DFT results

Calculations on ZrNi2Ir in P4/mmm, no. 123 with DFT-r2SCAN yield a states at Fermi level with spin-orbit coupling of 0.70 per eV per atom and a cohesive energy with spin-orbit coupling of 5.83 eV/atom.
With r²SCAN+rVV10, we obtain for (CS2)(S12) in R-3m, no. 166 an electron density of states mass of 0.65 m_e, an effective density of conduction states at 300 K of 1.3e+19 per cm³, a distance to the next conduction band of 0.39 eV, a hole mass of 3.1 m_e, a hole density of states mass of 6.3 m_e and an effective density of valence states at 300 K of 4e+20 per cm³.
Calculations on K2LiUTe4 in P2/m, no. 10 with r²SCAN+rVV10 shifted to the HSE06 gap yield a calculated onset above band gap of 0.04 eV, an onset of direct absorption at 10 per μm of 1.65 eV, a direct absorption at 589 nm of 20 per μm and an efficiency of an ideal solar cell 0.5 μm thick by direct absorption of 30.2 %.
With r²SCAN+rVV10, we obtain for Ba2CeAlS5 in Cmc21, no. 36 a formation energy of -2.15 eV per atom.
With r²SCAN+U, we obtain for Li8FeO6 in P-1, no. 2 a mean Bader charge (Li) of 0.88 e, a mean Bader charge (Fe) of 1.91 e and a mean Bader charge (O) of -1.49 e.
Calculations on Li6PS5At in Cc, no. 9 with DFT-r2SCAN yield a calculated least direct gap of 2.59 eV, a calculated band gap with spin-orbit coupling of 2.21 eV and a calculated least direct gap with spin-orbit coupling of 2.21 eV.
With r²SCAN+rVV10, we obtain for C6H4Br2 in P21/c, no. 14 an electron mass (along b) of 1.7 m_e, an electron mass (at 15° from the normal to the bc plane) of 2.9 m_e and an electron mass (at 15° from c) of 5.3 m_e.
Calculations on SrAlOsO5 in C2/c, no. 15 with DFT-r2SCAN yield a sizes of spin moments (with spin-orbit coupling, Os) of 1.12 μB.
With r²SCAN+rVV10, we obtain for Rb4Ac3PuS8 in R-3m, no. 166 a volume of 31.5 Å³ per atom.
With r²SCAN+rVV10, we obtain for CaSnP in P4/nmm, no. 129 a wavelength (dip in reflectance) of 690 nm and a reflectance (dip in reflectance) of 29 %.
Calculations on Ca3YZr2N6 in C2/m with DFT-r2SCAN yield a resistivity times mean free path along worst axis of 23.8 ×10⁻¹⁶ Ω m².
With DFT-r2SCAN, we obtain for Ba2YBiO6 in R-3 a gap slope with pressure of 59.7 meV/GPa, a calculated gap slope with log volume of -7.58 eV, a calculated least direct gap slope with log volume of -7.58 eV and a hydrostatic bulk modulus of 127 GPa.
Calculations on Ba2Ag3Sn5 in P-4m2 with DFT-r2SCAN yield a field gradient Vzz (Ba) of 3.46 ×10²¹ V/m², a field gradient's asymmetry (Ba) of 0.22, a quadrupole coupling size (Ba) of 19.8 MHz and a highest NQR line (Ba) of 9.96 MHz.
Calculations on La2Ir3GaAl4 in P-4m2, no. 115 with DFT-r2SCAN (remark: metallic, and in good metals electrons carry most of the heat) yield a bulk over shear modulus of 5.01, a longitudinal sound speed of 4.15 km/s, a transverse sound speed of 1.65 km/s, a mean sound speed of 1.87 km/s, a Debye temperature of 208 K and a minimum lattice thermal conductivity of 0.58 W/(m K).
Calculations on CaHfAu4 in P4/mmm, no. 123 with DFT-r2SCAN yield a resistivity times mean free path along worst axis of 33.0 ×10⁻¹⁶ Ω m².
Calculations on LiPuO2(AsO4) in P-1, no. 2 with DFT-HSE06 yield a calculated band gap of 3.41 eV.
Calculations on LaPd3Zn2 in P6/mmm with DFT-r2SCAN yield an interband ε2 (3 eV) of 8.9 and an interband ε2 (5 eV) of 6.6.
Calculations on Si(PO4)(OH) in C2/c with r²SCAN shifted to the HSE06 gap yield a refractive index at 589 nm (at 5° from a) of 1.64, a refractive index at 589 nm (nearly perpendicular to the ab plane) of 1.65 and a refractive index at 589 nm (along b) of 1.68.
Calculations on ZrNbCo in Fmmm, no. 69 with DFT-r2SCAN yield a states at the Fermi level per eV per atom of its element (Zr 4d) of 0.85, a states at the Fermi level per eV per atom of its element (Nb 4d) of 0.87 and a states at the Fermi level per eV per atom of its element (Co 3d) of 0.69.
Calculations on CsHgVCl6 in C2, no. 5 with r²SCAN+U+rVV10 yield an electron density of states mass of 9.6 m_e, an effective density of conduction states at 300 K of 7.4e+20 per cm³, a distance to the next conduction band of its spin of 1.10 eV, a hole mass of 22 m_e, a hole density of states mass of 9.9 m_e and an effective density of valence states at 300 K of 7.8e+20 per cm³.
Calculations on K3Y2HfS6 in C2/m, no. 12 with DFT-r2SCAN yield a reflectance (450 nm) of 17 %, a reflectance (550 nm) of 15 %, a reflectance (633 nm) of 12 % and a reflectance (650 nm) of 12 %.
Calculations on Ca4PtBi in C2/c, no. 15 with DFT-r2SCAN yield a field gradient Vzz (Bi) of 18.9 ×10²¹ V/m², a field gradient's asymmetry (Bi) of 0.07, a quadrupole coupling size (Bi) of 193 MHz and a highest NQR line (Bi) of 32.2 MHz.
With DFT-r2SCAN, we obtain for CeRu2Si2 in I4/mmm, no. 139 a colour CIELAB (L*) of 77, a colour CIELAB (a*) of -5, a colour CIELAB (b*) of 5 and a colour CIELAB (C*) of 7.
With DFT-r2SCAN, we obtain for YScAl in P-62m, no. 189 a volume of 25.0 Å³ per atom.
With DFT-r2SCAN, we obtain for MgHfNb2N4 in P2/m, no. 10 a reflectance (450 nm) of 35 %, a reflectance (550 nm) of 58 %, a reflectance (633 nm) of 69 % and a reflectance (650 nm) of 70 %.
With DFT-r2SCAN, we obtain for Sc3HfIn in P21/m a magnetic moment of 0.00 μB per atom.
With DFT-r2SCAN, we obtain for MnPd15Sb4 in P4/mmm a resistivity times mean free path along worst axis of 40.5 ×10⁻¹⁶ Ω m² and a spin polarisation of current of 2 %.
Calculations on K3Cr4O12(PO4) in Cc, no. 9 with r²SCAN shifted to the HSE06 gap yield a refractive index at 589 nm (at 28° from c) of 1.79, a refractive index at 589 nm (at 44° from a) of 1.94 and a refractive index at 589 nm (along b) of 1.95.
Calculations on Sr2Au5Ga4 in Fmmm, no. 69 with DFT-r2SCAN yield a field gradient Vzz (Sr) of 2.94 ×10²¹ V/m², a field gradient's asymmetry (Sr) of 0.78, a quadrupole coupling size (Sr) of 21.7 MHz, a highest NQR line (Sr) of 3.43 MHz, a field gradient Vzz (Ga) of -6.46 ×10²¹ V/m² and a field gradient's asymmetry (Ga) of 0.81.
With DFT-r2SCAN, we obtain for Cs3PO3S in P21/m, no. 11 an electrons per atom (filled shells, Cs 5p) of 5.9, a band centre from the valence band top (filled shells, Cs 5p) of -7.53 eV, an electrons per atom (filled shells, P 3p) of 1.5, a band centre from the valence band top (filled shells, P 3p) of -5.61 eV, an electrons per atom (filled shells, O 2p) of 5.1 and a band centre from the valence band top (filled shells, O 2p) of -2.54 eV.
With r²SCAN+rVV10, we obtain for Cs3TbTm2Se6 in C2/m an electron density of states mass of 1.1 m_e, an effective density of conduction states at 300 K of 3e+19 per cm³, a distance to the next conduction band of 0.51 eV, a hole mass of 0.76 m_e, a hole density of states mass of 1.5 m_e and an effective density of valence states at 300 K of 4.5e+19 per cm³.
With DFT-r2SCAN, we obtain for BaYAgTeSe2 in Cmcm, no. 63 a r2SCAN gap without the coupling of 1.31 eV.